* triclinic La2Ru2Ga3 in P-1: r2SCAN La 5d projected DOS at the Fermi level (states/eV per La atom) 0.41, La 4f projected DOS at the Fermi level (states/eV per La atom) 0.072, Ru 4d projected DOS at the Fermi level (states/eV per Ru atom) 0.55, Ga 4s projected DOS at the Fermi level (states/eV per Ga atom) 0.036, Ga 4p projected DOS at the Fermi level (states/eV per Ga atom) 0.30
* monoclinic Sn3AsTeS in P2_1/m: r2SCAN+rVV10 S 3p projected DOS at the Fermi level (states/eV per S atom) 0.071
* orthorhombic NaCaPt2P2 in Pmc2_1: r2SCAN Ca 3d projected DOS at the Fermi level (states/eV per Ca atom) 0.17, Pt 5d projected DOS at the Fermi level (states/eV per Pt atom) 0.28, P 3p projected DOS at the Fermi level (states/eV per P atom) 0.49
* Hf3Rh4 in R-3: r2SCAN Hf 5d projected DOS at the Fermi level (states/eV per Hf atom) 0.58, Rh 4d projected DOS at the Fermi level (states/eV per Rh atom) 0.38
* hexagonal La2Pd2SnP in P-6m2: r2SCAN La 5d projected DOS at the Fermi level (states/eV per La atom) 0.35, La 4f projected DOS at the Fermi level (states/eV per La atom) 0.046, Pd 4d projected DOS at the Fermi level (states/eV per Pd atom) 0.24, Sn 5s projected DOS at the Fermi level (states/eV per Sn atom) 0.016, Sn 5p projected DOS at the Fermi level (states/eV per Sn atom) 0.96, P 3p projected DOS at the Fermi level (states/eV per P atom) 0.066
* tetragonal AgSnSe2 (silver tin diselenide) in P4/mmm: r2SCAN Ag 4d projected DOS at the Fermi level (states/eV per Ag atom) 0.30, Sn 5s projected DOS at the Fermi level (states/eV per Sn atom) 0.19, Sn 5p projected DOS at the Fermi level (states/eV per Sn atom) 0.20, Se 4p projected DOS at the Fermi level (states/eV per Se atom) 0.60
* cubic MgZrRhCu in F-43m: r2SCAN Zr 4d projected DOS at the Fermi level (states/eV per Zr atom) 1.14, Rh 4d projected DOS at the Fermi level (states/eV per Rh atom) 0.58, Cu 3d projected DOS at the Fermi level (states/eV per Cu atom) 0.16
* tetragonal Nb4VSi3 in I4/mcm: r2SCAN Nb 4d projected DOS at the Fermi level (states/eV per Nb atom) 0.52, V 3d projected DOS at the Fermi level (states/eV per V atom) 0.68, Si 3p projected DOS at the Fermi level (states/eV per Si atom) 0.092